First-principles data

Formula; Space group; Theory; Result
VLi₄Br₆F; No. 8; HSE06; calculated least direct gap 2.86 eV
GaCa₂SrN; No. 123; r²SCAN+rVV10; "absorption of a small sphere in water (400 to 700 nm) 16 μm²/μm³; absorption of a small sphere in water (700 to 1350 nm) 13 μm²/μm³"
Al₄PdNiY₂; No. 38; r²SCAN; "field gradient Vzz (Ni) 3.04 ×10²¹ V/m²; field gradient's asymmetry (Ni) 0.30; quadrupole coupling size (Ni) 11.9 MHz; highest NQR line (Ni) 6.05 MHz; field gradient Vzz (Pd) 3.82 ×10²¹ V/m²; field gradient's asymmetry (Pd) 0.25"
Np(BH4)3; Fm-3c; r²SCAN; "mean Bader charge (Np) 2.02 e; mean Bader charge (B) 1.81 e; mean Bader charge (H) -0.62 e"
C₂₂H₃₆MnN₆O₁₂; No. 2; r²SCAN+rVV10; calculated least direct gap 1.66 eV
AuAg₄Ca; No. 216; r²SCAN; "mean Bader basin volume (Ca) 13.8 Å³; mean Bader basin volume (Ag) 19.4 Å³; mean Bader basin volume (Au) 26.9 Å³"
Sr₂SeS; No. 123; r²SCAN+rVV10; "nearest neighbours (Sr–S) 3.07 Å; nearest neighbours (Sr–Se) 3.07 Å"
Hf2CoPd; C2/m; r²SCAN; formation energy -0.53 eV per atom